* vapor-phase oxidative addition (OA) step IrCl(CO)3 + HI → IrHClI(CO)3: ωB97X-D3(BJ) first reactant's Hirshfeld charge on iridium 0.00 e, r(I-H) for the reacting bond of reactant 2 1.61 Å, Mayer bond order of the reacting I-H bond in the second reactant 0.99, Hirshfeld atomic charge q(I) in the second reactant -0.06 e
* wurtzite AlN (P63mc), Zr on Al's site next to interstitial N, charge -1, spin 1/2, about C1 symmetry, nucleus: Al with 4 N at 1.78 to 1.92 Å, 1.78 Å from the atom with the most spin: HSE06 (remark: this charge is never the stable one) ²⁷Al quadrupolar coupling constant 9.78 MHz, ηQ 0.88, atomic spin population (Voronoi partitioning) 0.010 electrons, Ns↑ − Ns↓ in the atom's PAW sphere -0.001 electrons, d-orbital spin population in the atom's PAW sphere 0.005 electrons
* amorphous In-Zn oxide (In:Zn = 1:2), O atom (bonded to 1 In and 3 Zn at 1.91 to 2.22 Å), defect-free, quenched sample 4: r²SCAN with semicore states (remark: such values missed their lab check; a learned potential made the glass) nuclear quadrupole coupling constant C_Q of ¹⁷O -1.18 MHz
* CHCHCCHCO* dissociation to CHCHCCHC* + O* at the (100) surface of iridium: rev-vdW-DF2 r(C···O) of the scissile bond in the transition structure 2.02 Å, transition-state imaginary-mode wavenumber with immobile slab atoms, sign dropped 376 cm-1, net adsorbate charge at the transition state from Bader analysis -1.21 e, ZPE correction to Ea,fwd -0.05 eV
* an O vacancy near the interface of amorphous HfO2 on monolayer WSe2, 5.2 Å into the amorphous HfO2 from interface 1, at a site bonded to 4 Hf: HSE06+D3(BJ) (remark: one site in one model; a metastable level; a nearby site is lower; a lower state of another sort isn't counted; a lower structure may be missing; this method missed its lab check; includes rebonding) vertical +1 → +2 transition level above the valence band maximum of monolayer WSe2 -0.27 eV, ionic relaxation energy in charge state +2 after a vertical transition from charge state +1 1.60 eV, ΔQ (+2/+1) 15.1 amu^½ Å
* shorted capacitor of polar (Pca21) Hf0.5Zr0.5O2 (001) on Ti-ended TiN(111) and under Ta(110), 8 cation planes thick, ordered alloy, rock-salt TiN and bcc Ta strained to fit the film, abrupt single-domain model, polarization counted from cubic fluorite, polarized toward the top interface: r²SCAN+rVV10 (remark: not checked against measurements) out-of-plane polarisation at the film centre normalised to the bulk value 111 %
* orthorhombic TiSi (Pnma, #62), vacancy-mediated migration of calcium, replacing silicon, paired with a silicon vacancy, with b < c < a: PBEsol on r²SCAN geometries (remark: not checked against measurements; activation energies built on it missed their lab check) activation energy for migration in the [010] direction 2.85 eV, upper bound on the migration barrier within the (100) plane 3.80 eV, upper bound on the migration barrier for three-dimensional diffusion 4.61 eV, highest saddle-point energy for solute jumps, relative to the most stable solute–vacancy pair 2.85 eV
* cubic GaAs, Ga(As)–Ga(As) complex, charge -1, spin 1/2, about C1 symmetry, nucleus: As with 4 Ga at 2.45 to 2.47 Å, 3.99 Å from the atom with the most spin: r²SCAN on HSE06 geometries (remark: sensitive to the k-mesh; rough, as it's sensitive to the k-mesh; the isotropic part lacks core polarization; in a test radical the isotropic part was over 25% off the all-electron value) isotropic hyperfine coupling to arsenic-75 29.1 MHz, ⁷⁵As anisotropic hyperfine constant b (A∥ = a + 2b) 16.5 MHz
* hydroxylated hexagonal La2O3(0001), with 10.0 OH per nm², surface O atom (bonded to 2 La, and to Si of the adsorbate; accepting an H bond from O; level with the adsorbate-free surface's top heavy atom) beside the adsorbed product of the step O-H* + SiH3(NiPr2) → O-SiH3* + HNiPr2, coverage 0.83 per nm²: r²SCAN+rVV10 (remark: one of several forms of this termination; the surface is metastable, as it has a lower form; the product may have lower forms) O-La bond length (min) 2.54 Å, longest O-La bond distance 2.55 Å, d(O–Si_ads) 1.60 Å, H-to-acceptor distance in the hydrogen bond received from oxygen 2.25 Å
* amorphous ternary oxide containing indium and zinc in a mole ratio of 1 to 3, In atom (with a share of the trapped electrons; neighbours O at 2.09, 2.17 and 2.23 Å; nearest metal Zn at 2.62 Å; 2.74 Å from the defect) at interstitial H (charge -1; as a hydroxyl; nearest metals Zn at 2.3 Å, Zn at 2.5 Å, Zn at 2.7 Å, In at 2.7 Å and In at 2.7 Å): HSE06 ΔSCF on r²SCAN geometries (remark: not checked against measurements; a learned potential made the glass; it may ionize in a larger cell; metals trap two of the electrons, and in HSE06 such forms are almost never as stable as charge +1; without the cell's charged background, about 0.2 eV higher per unit of positive charge) In 3d core-level shift (CLS) from the mean In binding energy in the pristine film -0.62 eV
* a shorted capacitor of polar (Pca21) HfO2 (001) between Ti-ended TiN(111) electrodes, 8 cation planes thick, rock-salt TiN strained to fit the film, abrupt single-domain model, polarization counted from cubic fluorite, with 1/2 O removed and 1/2 N added for each outermost cation at its top interface, at the bottom electrode: RPBE on r²SCAN+rVV10 geometries (remark: the same calculation in r2SCAN+rVV10 missed its lab check; a band edge is near the Fermi level in r2SCAN+rVV10, so carriers may spill into the film; electrons in the film probably pin an interface's barrier; includes any change in the interface's bonding) n-type Schottky barrier for P away from the electrode relative to P toward it -0.24 eV
* beta-Si3N4, H(i)–V(N) complex, 3-fold Si-coordinated N site, mean distance 1.74 Å, total magnetic moment 1 μB for q = -1 and 0 μB for q = -2, metastable configuration for q = -1: HSE06 (remark: one charge is never the lowest (negative U); such values missed their lab check) Franck–Condon energy EFC in final charge state -1, from the ground-state geometry of initial charge state -2 0.97 eV, electron–phonon coupling strength (Huang–Rhys factor) in charge state -1, from the geometry of charge state -2 18, 1D effective phonon energy ħΩ, charge -1, -1/-2 CCD 46 meV, Franck–Condon energy EFC in final charge state -2, from the ground-state geometry of initial charge state -1 1.04 eV, electron–phonon coupling strength (Huang–Rhys factor) in charge state -2, from the geometry of charge state -1 17, 1D effective phonon energy ħΩ, charge -2, -1/-2 CCD 53 meV
* cubic GaP (F-43m, #216), substitutional Ni on the Ga site at the Ga-core 90° Shockley partial, Burgers vector 1/6⟨112⟩, line along ⟨110⟩, glide plane (111), core structure: glide set, with the double-period reconstruction, one defect per 15.4 Å of line: HSE06 on r²SCAN geometries (remark: not checked against measurements) lowest-formation-energy charge state in the dislocation core, EF at midgap 0.00 e, ground-state charge of the defect in bulk material away from the dislocation, EF at the middle of the band gap -1 e, core-site defect level (+2/0) above bulk Ev 0.85 eV, charge transition level ε(0/-1) in the bulk, relative to the VBM 0.38 eV, charge transition level ε(-1/-2) in the bulk, relative to the VBM 1.64 eV
* an O vacancy holding one H in amorphous In-Nb oxide (In:Nb = 5:1), charge -1, with H bonded to In at 1.79 Å, Nb at 2.11 Å, and 2.47 Å from the nearest O: r2SCAN (remark: a learned potential made the glass; this method's wavenumbers just missed their lab check) ω_max of H (harmonic) 1611 cm-1, Bader charge of the hydrogen atom -0.46 e
* cubic BN (F-43m, #216), V(B)–C(N) complex, charge 0, spin 1, about C3v symmetry, nucleus: B with 4 N at 1.53 to 1.58 Å, 1.53 Å from the atom with the most spin, mean of 6 alike: r²SCAN on HSE06 geometries (remark: in a test radical the isotropic part was over 25% off the all-electron value) a_iso(¹¹B) -9.03 MHz, axial part b of the boron-11 hyperfine tensor (where A∥ = a + 2b) 1.37 MHz
* C replacing O, plus added H, near the interface of an amorphous HfO2 layer on amorphous InGaZnO4, a-InGaZnO4 side of interface 1, d = 3.1 Å: r2SCAN (remark: one site in one model; includes a wider rearrangement of the stack; an unsure charge correction; the passivant doesn't stay bonded at the defect; its depth differs with its charge; not checked against measurements) ΔE_pass relative to H2 molecules, EF at mid-gap of a-InGaZnO4 (negative = exothermic) -1.91 eV
* pre-reaction complex of the gas-phase ligand exchange MoO(CH3)Cl3 + Al(CH3)3 → MoO(CH3)2Cl2 + Al(CH3)2Cl, singlet state: ωB97X-D3(BJ) ΔS with respect to the free reactants at 298 K and 1 bar -168.0 J/(mol K), total Hirshfeld charge of the reactant 1 fragment 0.25 e
* reactant complex of the gas-phase ligand exchange CoCl2 + SiH3N(CH3)2 → Co(N(CH3)2)Cl + SiH3Cl, multiplicity = 4: ωB97X-D3(BJ) Si-Cl bond distance (bond that forms during the reaction) 3.36 Å, silicon-chlorine bond order from Mayer analysis for the bond that the reaction forms 0.06
* hydroxylated (-111) surface of monoclinic HfO2 with 2.3 terminal and 2.3 bridging OH groups per nm², N atom (in C4H12N2Zr; bonded to 2 C and Zr, and to Hf of the surface) of the adsorbed product of the step O-H* + O-Zr(NMe2)3* → (O)2Zr(NMe2)2* + HNMe2 (earlier: Zr(NMe2)4 binds at O-H and loses NMe2 as HNMe2), 0.76 nm⁻² coverage: r²SCAN on r²SCAN+rVV10 geometries (remark: the product may have lower forms) net Bader charge of the nitrogen atom in the ground state -1.29 e, N Bader charge (core-hole state, incl. hole charge) -1.21 e, adsorbate's uptake of Bader electrons in response to core ionisation (overstates the charge transfer) 0.26
* CH3CH2O adsorbed on Mo(110) precovered with 1.1 PhMe per nm², 1.75 nm² cell: rev-vdW-DF2 nearest surface Mo distance from adsorbate O 2.14 Å, intra-adsorbate C–H bond length 1.10 Å, length of the C–C bond in the adsorbed state 1.51 Å, intra-adsorbate C–O bond length 1.45 Å
* BH2F adsorbed on Rh(100): detailed balance with unit sticking on optB88-vdW//rev-vdW-DF2 (remark: the same calculation in rev-vdW-DF2 missed its lab check on binding energies; some starts fell apart, so it may be short-lived) log10(kd/s⁻¹) for desorption at 200 °C 12.4, log10(kd/s⁻¹) for desorption at 300 °C 12.5, log10(kd/s⁻¹) for desorption at 400 °C 12.5
* rhombohedral perovskite LaAlO3, Sc(Al), most favourable atomic arrangement for each defect charge: HSE06 (remark: rough, as the host's stress is far from linear; not checked against measurements) ΔE^f (q = 0, hydrostatic, ΔV/V0 = -1.5%) 241 meV, ΔE^f (q = 0, hydrostatic, ΔV/V0 = +1.5%) -231 meV, formation enthalpy change of the defect in charge state 0 with +2% equibiaxial strain in the (001) plane -505 meV, change in defect formation energy at -1% strain under uniaxial stress along [100] for charge state 0, most favorable orientation 56 meV, change in defect formation energy at +1% strain under uniaxial stress along [100] for charge state 0, most favorable orientation -62 meV
* 2-atom Sn cluster on Si(100)-(2×1):H with one H on each dimer atom, most stable configuration found, no reaction with the surface: HSE06+D3(BJ)//r²SCAN+rVV10 (remark: the same calculation in r2SCAN+rVV10 missed its lab check; the intact adatom is only metastable; rests on an intact structure that is metastable against reacting with the surface; the flat form isn't level) average adatom–adatom binding energy per atom of the cluster, isolated-adatom reference (positive = attractive) 0.83 eV, reaction energy for cluster(N) → cluster(N−1) + isolated adatom, all adsorbed 1.66 eV
* hydroxylated (101) face of α-cristobalite SiO2 with 4.9 OH nm⁻² present as single silanols, band of the O-H stretch of weakly hydrogen-bonded OH bonded to Hf and Si (one mode per cell) at the reacting site after the step O-HfBr3* + NH3 → O-HfBr2(NH2)* + HBr (earlier: HfBr4 binds at O-H and loses Br as HBr), cell covering 1.6 square nanometres: r²SCAN+rVV10 (remark: such values missed their lab check in r2SCAN+rVV10; the product may have lower forms; rough for a hydrogen-bonded group) ν_anh (Morse estimate) 3465 cm-1